Computed values

1. hexagonal Co$_2$In$_3$Sc$_3$ (P-62m): r2SCAN ħω_p 2.74 eV, r.m.s. Fermi speed 3.26 ×10⁵ m/s, bulk resistivity × electron mean free path 24.1 ×10⁻¹⁶ Ω m², min. plasma freq. 1.98 eV, largest principal plasma frequency 3.83 eV, ρλ product along the best axis 13.4 ×10⁻¹⁶ Ω m²
2. tetragonal Al$_3$CrMn$_4$ (P4/mmm): r2SCAN ħω_p 3.02 eV, r.m.s. Fermi speed 2.99 ×10⁵ m/s, bulk resistivity × electron mean free path 18.9 ×10⁻¹⁶ Ω m², min. plasma freq. 2.35 eV, largest principal plasma frequency 4.05 eV, ρλ product along the best axis 12.0 ×10⁻¹⁶ Ω m²
3. tetragonal Ca$_2$Cu$_2$GePd$_5$ (P4/mbm): r2SCAN ħω_p 3.53 eV, r.m.s. Fermi speed 4.96 ×10⁵ m/s, bulk resistivity × electron mean free path 20.9 ×10⁻¹⁶ Ω m², min. plasma freq. 2.93 eV, largest principal plasma frequency 4.50 eV, ρλ product along the best axis 14.4 ×10⁻¹⁶ Ω m²
4. monoclinic Au$_4$BaIn (C2/m): r2SCAN ħω_p 3.75 eV, r.m.s. Fermi speed 6.51 ×10⁵ m/s, bulk resistivity × electron mean free path 24.2 ×10⁻¹⁶ Ω m², min. plasma freq. 3.26 eV, largest principal plasma frequency 4.18 eV, ρλ product along the best axis 20.4 ×10⁻¹⁶ Ω m²